DFT (r2SCAN) run on IGZO (InGaZnO4) [P2/m], Sn-N pair (Sn_In–N_O), cation-ordered cell, In site with 6 O neighbours (mean In–O 2.19 Å), O site with 1 Ga + 3 In neighbours (mean 2.15 Å), total moment 1 μB at q = +1 and 0 μB at q = 0 (remark: the pair isn't bound at some charges; such barriers missed their lab check, and real ones can be far lower) finished: classical barrier for electron capture at charge state +1 (configuration-coordinate diagram) = 0.14 eV
r2SCAN+rVV10 on rescaled r2SCAN geometries run on hafnium carbide (HfC) [Fm-3m], interstitial Cl (Cl_i) diffusion, stable configuration: substitutional Cl on the C sublattice plus the ejected C atom (remark: not checked against measurements; a lower path may have been missed) finished: classical energy barrier to three-dimensional migration (no ZPE) = 5.39 eV, ZPE-corrected 3D migration barrier (ZPE from r2SCAN) = 5.39 eV